r2SCAN+rVV10 gives LiGe3SbTe5(0001) surface (R3m) a surface energy γ of 0.40 J m-2.